Al₄SiS₈ (I-4m2, #119)
functional: r²SCAN
E_form: -1.02 eV/atom

ZnTa2O6 (Pbcn)
functional: Boltzmann equation in the hybrid HSE06
κ_C/(κ_P + κ_C) at 300 K (phonon BTE, HSE06): 20.05 %
ratio of maximum to minimum directional lattice thermal conductivity at 300 K from the Boltzmann transport equation with HSE06: 1.65
smallest eigenvalue of κ_lat (HSE06, phonon BTE, T = 300 K): 2.36 W m-1 K-1
HSE06 mean relative line width of the phonon modes at 300 K from the Peierls-Boltzmann equation: 2.94 %
average lattice thermal conductivity at 300 K (HSE06): 3.1 W m-1 K-1

ZnBeSe2 (P-4m2), temperature: 300
functional: r²SCAN
phonon thermal conductivity along the c axis at 300 K from r2SCAN Boltzmann transport calculations: 18.19 W m-1 K-1

Mn₂Sr₂OSe₂F₂ (I4/mmm, #139)
functional: HSE06
calculated minimum direct band gap: 3.35 eV